Computed values

According to r2SCAN, Zn substituting for Pt (site 1 of 3) in La2Pt4CuSi3 (C222) (1 in 12) has an energy of substitution of 1.2 eV.
At the HSE06 level, Lu substituting for Sr in Sr2VNbO6 (C2/m) (1 in 6) (remark: doubtful: it includes the strain energy of another functional's geometry) shows an energy of substitution of -0.2 eV.
At the PBEsol level, Pd substituting for Pt (site 2 of 2) in NbPt3 (Pmmn) (1 in 24) shows an energy of substitution of 0.2 eV.
At the PBEsol+D3(BJ) level, Ag substituting for K in KCuS (P63/mmc) (1 in 8) (remark: doubtful: it includes the strain energy of another functional's geometry) shows an energy of substitution of 2.7 eV.
According to PET-OMat-S (machine-learned potential), P substituting for Si (site 3 of 4) in GeSi3 (P-4m2) (1 in 24) has an energy of substitution of 0.1 eV.
At the r2SCAN level, Cu substituting for Pt in RhPt2ZnO6 (Cmmm) (1 in 6) shows an energy of substitution of 0.2 eV.
At the PBEsol level, Al substituting for Ag in phi-AgIn2 (I4/mcm) (1 in 8) shows an energy of substitution of 0.3 eV.
According to HSE06+D3(BJ), sulfur-site phosphorus (site 1 of 8) in MoW2TaS8 (Cm) (site fraction 1/32) (remark: doubtful: it includes the strain energy of another functional's geometry) has an energy of substitution of 2.1 eV.
According to HSE06, gallium-site aluminum in GaCo3C (Pm-3m) (site fraction 1/7) has an energy of substitution of -0.7 eV.
At the r2SCAN+D3(BJ) level, zinc-site copper in ZnCd2SSe2 (Cmc21) (site fraction 1/6) (remark: doubtful: it includes the strain energy of another functional's geometry) shows an energy of substitution of 2.0 eV.
According to r2SCAN+rVV10, phosphorus-site silicon in silver zinc phosphate (I-4) (site fraction 1/5) has an energy of substitution of 0.6 eV.
According to r2SCAN, fluorine-site oxygen in rutile nickel fluoride (P42/mnm) (site fraction 1/16) (remark: doubtful: the run may have ended in a false, metastable or unconverged electronic or spin state) has an energy of substitution of 2.8 eV.
According to r2SCAN, gallium-site lead in Ga3Cu2La (P6/mmm) (site fraction 1/18) has an energy of substitution of 1.2 eV.
At the HSE06 level, oxygen-site sulfur (5-fold site) in cesium iodate (Pmn21) (site fraction 1/18) shows an energy of substitution of 1.9 eV.
At the BEEF-vdW level, germanium-site silicon (site 4 of 4) in GaMn6ZrGe5 (P-6m2) (site fraction 1/15) (remark: doubtful: it includes the strain energy of another functional's geometry) shows an energy of substitution of -0.2 eV.
At the r2SCAN level, tellurium-site antimony (next to 2 Cd and 2 Zn) in Zn3CdSe2Te2 (Amm2) (site fraction 1/8) shows an energy of substitution of 1.6 eV.
According to PBEsol+D3, potassium-site strontium (9-fold site) in K2HZnSbS4 (P-1) (site fraction 1/8) (remark: doubtful: it includes the strain energy of another functional's geometry) has an energy of substitution of -0.8 eV.
At the PBEsol level, sulfur-site chlorine in ordered Mg0.5Zn0.5S (P-4m2) (+1.5% biaxial strain in the (001) plane, 1/16 doping) shows an energy of substitution of 1.4 eV.
According to r2SCAN+D3(BJ), titanium-site tantalum (site 2 of 2) in Bi4Ti3Ca (Fmmm) (site fraction 1/12) has an energy of substitution of 1.0 eV.
According to r2SCAN, iron-site germanium in L10 FeNi (P4/mmm) (site fraction 1/16) has an energy of substitution of -0.1 eV.
At the r2SCAN level, Nb substituting for Ta (site 1 of 4) in Ti3Ta4SiC4 (P3m1) (1 in 16) shows an energy of substitution of 0.0 eV.
At the MACE-MPA-0 (machine-learned potential) level, tin-site manganese in SnSb2Te4 (R-3m) (site fraction 1/4) (remark: doubtful: it includes the strain energy of another functional's geometry) shows an energy of substitution of 0.5 eV.
According to r2SCAN, germanium-site beryllium (site 2 of 2) in alpha-germanium nitride (site fraction 1/12) has an energy of substitution of 1.5 eV.
At the PBEsol level, zirconium-site tantalum in Al2NiIr2MnZr2 (P-4m2) (site fraction 1/8) shows an energy of substitution of 0.2 eV.
According to HSE06, palladium-site cadmium in AgPd6Pt (Fm-3m) (site fraction 1/24) has an energy of substitution of -1.4 eV.
At the r2SCAN level, magnesium-site silver in HgCd2MgS4 (I-42m) (site fraction 1/4) shows an energy of substitution of 3.9 eV.
At the optPBE-vdW level, iridium-site platinum in RhIrY2 (Fm-3m) (site fraction 1/8) (remark: doubtful: it includes the strain energy of another functional's geometry) shows an energy of substitution of -0.7 eV.
At the SOGGA level, carbon-site phosphorus in In2V4CN (P-3m1) (site fraction 1/4) (remark: doubtful: it includes the strain energy of another functional's geometry) shows an energy of substitution of 1.3 eV.
According to WC, substitutional zinc in hcp gold (site fraction 1/36) (remark: doubtful: it includes the strain energy of another functional's geometry) has an energy of substitution of -0.8 eV.
At the r2SCAN level, hafnium-site niobium in barium hafnium sulfide (Cmmm) (site fraction 1/6) shows an energy of substitution of 2.4 eV.
According to BLYP, rubidium-site potassium in RbH2SeI (Pmma) (site fraction 1/8) (remark: doubtful: it includes the strain energy of another functional's geometry) has an energy of substitution of 0.0 eV.
According to optB86b-vdW, In substituting for Sn (site 2 of 3) in ZrMn6Sn6 (P6/mmm) (1 in 18) (remark: doubtful: it includes the strain energy of another functional's geometry) has an energy of substitution of 0.4 eV.